## Sc2SeS (11-20) in No. 194, 9.2 Å film
SCAN+rVV10 results
remark: doubtful: it includes the strain energy of another functional's geometry
surface energy per unit area: 1.28 J/m^2